Calculated properties

With r²SCAN+rVV10, we obtain for Sr2HfTiO6 (I4/m) (remark: doubtful: it includes the strain energy of another functional's geometry) a formation energy of -3.67 eV per atom.

With PET-OMat-S (machine-learned potential), we obtain for ZrTl (P4/nmm) a formation energy of 0.07 eV per atom.

Calculations on InGaAl2N4 (P-42m) with PBE yield a formation energy of -0.88 eV per atom.

Calculations on La2MnTiS6 (Fm-3m) with r2SCAN (remark: doubtful) yield a formation energy of -1.72 eV per atom.